Simulation summary

YCd2 (space group I4/mmm); DFT (PBE); calculated electronic band gap: 0.0 eV
PbNb2O6 (space group P-31m); r2SCAN+rVV10; net magnetization: 0.0 Bohr magnetons per atom
K1 Na1 O6 V2 (space group C2/c, No. 15); r2SCAN meta-GGA (remark: without LO-TO splitting); ω$_{max}$(Γ): 990 cm⁻¹
Ce1 Ge1 Ru1 Si1 (space group Cmcm, No. 63); r2SCAN meta-GGA; calculated electronic band gap: 0.0 eV
Ir1 O6 Pr2 Sc1 (space group P2$_{1}$/c, No. 14); r2SCAN meta-GGA; ε$_{∞}$: 5.43; wavenumber of the softest optical phonon: 79 cm⁻¹; maximum phonon frequency ω$_{max}$ at Γ (with NAC): 687 cm⁻¹; largest principal refractive index: 2.36; largest principal component of the Born dynamical charge on scandium: 4.79 e
Mo1 O6 Rb1 V1 (space group P1, No. 1); r2SCAN meta-GGA; total (electronic + ionic) dielectric constant: 28
Rh2CuSb (space group Fm-3m); r2SCAN+rVV10; D$_{calc}$: 11.22 g/cm³; ΔE vs. competing phases: 22 meV per atom; cohesive energy: 4.95 eV per atom; Fermi-level density of states: 0.67 per eV per atom
MgPtAs (space group F-43m); DFT (PBEsol); net magnetization: 0.0 Bohr magnetons per atom
zinc-blende GaP (space group F-43m); HSE06 hybrid DFT; total (electronic + ionic) dielectric constant: 11 [experimental value: static permittivity = 11.1 (zincblende, 300 K)]
Cr1 Hf1 K1 S4 (space group P2/m, No. 10); r2SCAN meta-GGA; DOS effective mass of electrons m$_{de}$: 2.51 m0; m*$_{e}$ along the lightest axis: 0.29 m0; heaviest principal electron mass: 20.64 m0; splitting between the lowest and next conduction bands at the conduction band minimum: 0.12 eV; hole DOS mass: 1.91 m0; hole effective mass in the lightest direction: 0.38 m0
IrPtP (space group F-43m); r2SCAN meta-GGA; heat of formation: -0.4 eV per atom
Cl2 Pb1 (space group Fm$\bar{3}$m, No. 225), temperature: 300; PET-OMAD, anharmonic (SCPH) (on a structure that the potential relaxed and DFT didn't); MLIP-based SCPH lowest static phonon frequency of the superlattice at 300 K: 25 cm⁻¹; lowest cell-doubling ω$_{static}$ (SCPH, 300 K, MLIP): 31 cm⁻¹; static frequency of the lowest-lying zone-centre optic mode, provided it is polar, at 300 K by SCPH with a machine-learning interatomic potential: 70 cm⁻¹; anharmonicity metric σ$_{A}$ (MLFF-based SCPH, T = 300 K): 0.45; SCPH phonon free energy at 300 K using a machine learning interatomic potential: -62.1 meV per atom; minimum T with no imaginary phonon modes (SCPH + MLIP): 0.0 K
chalcopyrite AgInS$_{2}$; r2SCAN with spin-orbit coupling; valence-band-edge Rashba constant calculated with r²SCAN: 0.09 eV Å; valley splitting at the valence band maximum (r2SCAN): 0.000 meV
Au1 Hf1 (space group P4/nmm, No. 129); phonons alone in PBEsol, at 300 K; electron λ$_{mfp}$(300 K): 9.3 nm
Li2 Pt1 Sn1 (space group F$\bar{4}$3m, No. 216); DFT (PBE); V/N: 16 A^3/atom
gamma-Si$_{3}$N$_{4}$; HSE06 hybrid DFT; calculated E$_{g}$ (direct): 4.80 eV [experimental value: band gap = 5.05 eV (γ, spinel)]
As1 Pd1 (space group Fm$\bar{3}$m, No. 225); r2SCAN meta-GGA; flat-surface absorptance averaged over the solar spectrum: 14 %; quasi-static Q$_{LSPR}$ (−ε$_{1}$/ε$_{2}$) at 532 nm: 3.78; spectral reflectance at 532 nm: 88 %; luminous transmittance in daylight (10 nm film): 39 %; reflectance contrast between polarisations at 532 nm: 0 points
S2 Sn1 (space group Pmmn, No. 59); HSE06+D3; heat of formation: -0.4 eV per atom [experimental value: S2 Sn1 (P-3m1): formation enthalpy = -153.6 kJ/mol (298 K)]
B2 O3 (space group C2, No. 5); r2SCAN+rVV10; lowest zone-centre optical mode frequency: 41 cm⁻¹; maximum phonon frequency ω$_{max}$ at Γ (with NAC): 1582 cm⁻¹
Ag2 I4 Zn1 (space group Pmn2$_{1}$, No. 31); HSE06 hybrid DFT; calculated E$_{g}$ (direct): 3.20 eV
Be4 O13 S3 (space group F$\bar{4}$3c, No. 219); r2SCAN+rVV10; V/N: 14 A^3/atom
Cl3 Lu1 (space group Fm$\bar{3}$m, No. 225); r2SCAN+rVV10; V/N: 20 A^3/atom
C2 Cd1 Mg1 O6 (space group P$\bar{1}$, No. 2), temperature: 300; Boltzmann equation in PET-MAD, on a structure that the potential relaxed and DFT didn't; ratio of coherences' conductivity κ$_{C}$ to total lattice thermal conductivity at 300 K (Boltzmann equation, machine-learned force field): 17 %; relative contribution of four-phonon processes to the scattering of heat-carrying modes at 300 K, from the Boltzmann transport equation with a machine-learned potential: 9 %; phonon mean-free-path at a normalised accumulated thermal conductivity of 0.5 at 300 K (Peierls–Boltzmann equation, ML interatomic potential): 14.9 nm
Br1 Cl1 O1 W1 (space group C2/m, No. 12); r2SCAN+rVV10; V/N: 20 A^3/atom